First-principles data

Within r2SCAN+rVV10//rev-vdW-DF2, NO-covered Ni(111) (A = 0.85 nm²) (remark: not checked against measurements) is found to have an adsorption energy per adsorbate averaged over the adlayer, 14.2 per square nanometre, negative if bound of -2.16 eV and an adsorption energy per adsorbate averaged over the adlayer, 15.3 per square nanometre, negative if bound of -2.08 eV.

Within RPBE//rev-vdW-DF2, CO adlayer on the Hf/N-terminated HfN(100) surface (A = 1.03 nm²) (remark: not checked against measurements) is found to have an adsorption energy per adsorbate averaged over the adlayer, 1.0 per square nanometre, negative if bound of -0.59 eV, an adsorption energy per adsorbate averaged over the adlayer, 3.9 per square nanometre, negative if bound of -0.76 eV, an adsorption energy per adsorbate averaged over the adlayer, 5.8 per square nanometre, negative if bound of -0.73 eV, an adsorption energy per adsorbate averaged over the adlayer, 7.8 per square nanometre, negative if bound of -0.70 eV, an adsorption energy per adsorbate averaged over the adlayer, 9.7 per square nanometre, negative if bound of -0.67 eV and an adsorption energy per adsorbate averaged over the adlayer, 10.7 per square nanometre, negative if bound of -0.54 eV.

Within r2SCAN+rVV10//rev-vdW-DF2, CH2CHCHCH2-covered Mo(110) (A = 1.12 nm²) is found to have an adsorption energy per adsorbate averaged over the adlayer, 0.9 per square nanometre, negative if bound of -3.27 eV, an adsorption energy per adsorbate averaged over the adlayer, 1.8 per square nanometre, negative if bound of -3.22 eV, an adsorption energy per adsorbate averaged over the adlayer, 2.7 per square nanometre, negative if bound of -3.12 eV and an adsorption energy per adsorbate averaged over the adlayer, 3.6 per square nanometre, negative if bound of -2.94 eV.

Within r2SCAN+rVV10//rev-vdW-DF2, an adlayer of CO on Al-terminated θ-CuAl2(001) (1.46 nm² cell) (remark: not checked against measurements; the surface itself rearranges; may be too high, as it was run without spin) is found to have an adsorption energy per adsorbate averaged over the adlayer, 17.1 per square nanometre, negative if bound of -0.70 eV.

a NO overlayer on the Si-terminated (011) face of IrSi (b < a < c axis setting) (A = 1.57 nm²) was studied in r2SCAN+rVV10//rev-vdW-DF2 (remark: not checked against measurements; the program warned about an electronic state), where its adsorption energy per adsorbate averaged over the adlayer, 10.2 per square nanometre, negative if bound equals -1.24 eV.

the (110) facet of CsCl-type RuSi, Ru/Si-terminated, with adsorbed NO (A = 0.97 nm²) was studied in RPBE//rev-vdW-DF2 (remark: not checked against measurements), where its adsorption energy per adsorbate averaged over the adlayer, 12.3 per square nanometre, negative if bound equals -0.64 eV.

Within RPBE//rev-vdW-DF2, a layer of adsorbed CO on aluminum-terminated Al3Ti (110) (A = 1.4 nm²) (remark: not checked against measurements; the surface itself rearranges; at best metastable in rev-vdW-DF2) is found to have an adsorption energy per adsorbate averaged over the adlayer, 10.7 per square nanometre, negative if bound of -0.32 eV and an adsorption energy per adsorbate averaged over the adlayer, 12.9 per square nanometre, negative if bound of -0.22 eV.

Within r2SCAN+rVV10//rev-vdW-DF2, an adlayer of chd on Ir(211) (1.09 nm² cell, chd: 1,3-cyclohexadiene) (remark: not checked against measurements) is found to have an adsorption energy per adsorbate averaged over the adlayer, 0.9 per square nanometre, negative if bound of -3.89 eV, an adsorption energy per adsorbate averaged over the adlayer, 1.8 per square nanometre, negative if bound of -3.79 eV and an adsorption energy per adsorbate averaged over the adlayer, 2.7 per square nanometre, negative if bound of -3.28 eV.

an adlayer of CO on Sc/Si-terminated ScSi(010) (axes c < a < b) (1.16 nm² cell) was studied in r2SCAN+rVV10//rev-vdW-DF2 (remark: not checked against measurements; the surface itself rearranges; the program warned about an electronic state), where its adsorption energy per adsorbate averaged over the adlayer, 13.8 per square nanometre, negative if bound equals -0.97 eV.

W(110) with an adlayer of Zn atoms (A = 1.14 nm²) was studied in r2SCAN+rVV10//rev-vdW-DF2 (remark: not checked against measurements; lies above a mixture of thinner and denser layers in rev-vdW-DF2), where its adsorption energy per adsorbate averaged over the adlayer, 2.6 per square nanometre, negative if bound equals -2.14 eV, its adsorption energy per adsorbate averaged over the adlayer, 5.3 per square nanometre, negative if bound equals -2.27 eV, its adsorption energy per adsorbate averaged over the adlayer, 7.9 per square nanometre, negative if bound equals -2.34 eV, its adsorption energy per adsorbate averaged over the adlayer, 10.5 per square nanometre, negative if bound equals -2.42 eV and its adsorption energy per adsorbate averaged over the adlayer, 16.7 per square nanometre, negative if bound equals -2.29 eV.

Within r2SCAN+rVV10//rev-vdW-DF2, CO-covered Ru(0001) (A = 1.02 nm²) is found to have an adsorption energy per adsorbate averaged over the adlayer, 1.0 per square nanometre, negative if bound of -2.22 eV, an adsorption energy per adsorbate averaged over the adlayer, 3.9 per square nanometre, negative if bound of -2.20 eV, an adsorption energy per adsorbate averaged over the adlayer, 5.9 per square nanometre, negative if bound of -2.16 eV, an adsorption energy per adsorbate averaged over the adlayer, 7.9 per square nanometre, negative if bound of -2.12 eV, an adsorption energy per adsorbate averaged over the adlayer, 9.8 per square nanometre, negative if bound of -2.07 eV and an adsorption energy per adsorbate averaged over the adlayer, 11.8 per square nanometre, negative if bound of -2.03 eV.

Within rev-vdW-DF2, an adlayer of chd on Rh(111) (1.01 nm² cell, chd: 1,3-cyclohexadiene) (remark: not checked against measurements; a forced packing, past saturation) is found to have an adsorption energy per adsorbate averaged over the adlayer, 4.0 per square nanometre, negative if bound of -1.03 eV.

Within r2SCAN+rVV10//rev-vdW-DF2, an adlayer of tmeda on Ni/Si-terminated NiSi(111) (1.16 nm² cell, tmeda: tetramethylethylenediamine) (remark: not checked against measurements) is found to have an adsorption energy per adsorbate averaged over the adlayer, 0.9 per square nanometre, negative if bound of -1.98 eV, an adsorption energy per adsorbate averaged over the adlayer, 1.7 per square nanometre, negative if bound of -1.58 eV and an adsorption energy per adsorbate averaged over the adlayer, 2.6 per square nanometre, negative if bound of -1.47 eV.

a layer of adsorbed CH3 on Si-terminated hexagonal MoSi2(10-11) (A = 1.07 nm²) was studied in RPBE//rev-vdW-DF2 (remark: not checked against measurements; the surface itself rearranges; at best metastable in rev-vdW-DF2), where its adsorption energy per adsorbate averaged over the adlayer, 12.2 per square nanometre, negative if bound equals -1.13 eV.

CO adsorbed on Ni-terminated δ-Ni2Si(100) (axes b < a < c) (A = 1.05 nm²) was studied in optB88-vdW//rev-vdW-DF2 (remark: not checked against measurements), where its adsorption energy per adsorbate averaged over the adlayer, 11.5 per square nanometre, negative if bound equals -1.11 eV.

Within optB88-vdW//rev-vdW-DF2, an adlayer of cod on Al/Ir-terminated IrAl(110) (1.79 nm² cell, cod: 1,5-cyclooctadiene) (remark: not checked against measurements; a forced packing, past saturation) is found to have an adsorption energy per adsorbate averaged over the adlayer, 3.9 per square nanometre, negative if bound of -0.72 eV and an adsorption energy per adsorbate averaged over the adlayer, 4.5 per square nanometre, negative if bound of 0.36 eV.

a COD overlayer on Pt(111) (1.69 nm² cell, cod: 1,5-cyclooctadiene) was studied in r2SCAN+rVV10//rev-vdW-DF2 (remark: not checked against measurements), where its adsorption energy per adsorbate averaged over the adlayer, 0.6 per square nanometre, negative if bound equals -2.81 eV, its adsorption energy per adsorbate averaged over the adlayer, 1.2 per square nanometre, negative if bound equals -2.69 eV, its adsorption energy per adsorbate averaged over the adlayer, 1.8 per square nanometre, negative if bound equals -2.63 eV and its adsorption energy per adsorbate averaged over the adlayer, 3.0 per square nanometre, negative if bound equals -2.26 eV.

Within rev-vdW-DF2, an adlayer of CO on Co/Si-terminated CoSi(100) (1.17 nm² cell) (remark: not checked against measurements; a forced packing, past saturation) is found to have an adsorption energy per adsorbate averaged over the adlayer, 13.7 per square nanometre, negative if bound of -0.87 eV and an adsorption energy per adsorbate averaged over the adlayer, 15.4 per square nanometre, negative if bound of -0.61 eV.

an adlayer of vtms on Cu(111) (0.9 nm² cell, vtms: vinyltrimethylsilane, SiC5H12) was studied in RPBE//rev-vdW-DF2 (remark: not checked against measurements), where its adsorption energy per adsorbate averaged over the adlayer, 1.1 per square nanometre, negative if bound equals 0.62 eV and its adsorption energy per adsorbate averaged over the adlayer, 2.2 per square nanometre, negative if bound equals 0.81 eV.

an adlayer of CO on Al/Sc-terminated Al3Sc(111) (1.16 nm² cell) was studied in rev-vdW-DF2 (remark: not checked against measurements), where its adsorption energy per adsorbate averaged over the adlayer, 3.4 per square nanometre, negative if bound equals -1.16 eV, its adsorption energy per adsorbate averaged over the adlayer, 5.2 per square nanometre, negative if bound equals -1.10 eV, its adsorption energy per adsorbate averaged over the adlayer, 6.9 per square nanometre, negative if bound equals -1.02 eV, its adsorption energy per adsorbate averaged over the adlayer, 8.6 per square nanometre, negative if bound equals -0.93 eV and its adsorption energy per adsorbate averaged over the adlayer, 10.3 per square nanometre, negative if bound equals -0.87 eV.

NO-covered Si-terminated tetragonal WSi2(112) (A = 1.24 nm²) was studied in r2SCAN+rVV10//rev-vdW-DF2 (remark: not checked against measurements; the surface itself rearranges), where its adsorption energy per adsorbate averaged over the adlayer, 3.2 per square nanometre, negative if bound equals -2.88 eV and its adsorption energy per adsorbate averaged over the adlayer, 4.8 per square nanometre, negative if bound equals -2.88 eV.

Within r2SCAN+rVV10//rev-vdW-DF2, a layer of adsorbed CH3 on aluminum-terminated Al3Ta (110) (A = 1.4 nm²) (remark: not checked against measurements) is found to have an adsorption energy per adsorbate averaged over the adlayer, 0.7 per square nanometre, negative if bound of -1.94 eV, an adsorption energy per adsorbate averaged over the adlayer, 2.9 per square nanometre, negative if bound of -1.86 eV, an adsorption energy per adsorbate averaged over the adlayer, 4.3 per square nanometre, negative if bound of -1.82 eV, an adsorption energy per adsorbate averaged over the adlayer, 5.7 per square nanometre, negative if bound of -1.77 eV, an adsorption energy per adsorbate averaged over the adlayer, 7.2 per square nanometre, negative if bound of -1.72 eV and an adsorption energy per adsorbate averaged over the adlayer, 8.6 per square nanometre, negative if bound of -1.65 eV.

Within RPBE//rev-vdW-DF2, a layer of adsorbed NH3 on silicon-terminated NbSi2 (10-12) (A = 1.53 nm²) (remark: not checked against measurements; the surface itself rearranges) is found to have an adsorption energy per adsorbate averaged over the adlayer, 2.6 per square nanometre, negative if bound of -0.26 eV and an adsorption energy per adsorbate averaged over the adlayer, 3.9 per square nanometre, negative if bound of -0.12 eV.

Within r2SCAN+rVV10//rev-vdW-DF2, an adlayer of AlF on Al/Rh-terminated RhAl(110) (1.01 nm² cell) (remark: not checked against measurements) is found to have an adsorption energy per adsorbate averaged over the adlayer, 11.9 per square nanometre, negative if bound of -3.05 eV.